Calculated properties

GGA-PBEsol predicts that randomly distributed substitutional Cu on Ir sites in Ir (Fm3̄m) (defect-to-lattice-site ratio 12.0:100) has a minimum Cu–Cu nearest-neighbor distance of 2.59 Å, a closest Cu···Ir contact of 2.65 Å and a minimum Ir–Ir nearest-neighbor distance of 2.61 Å.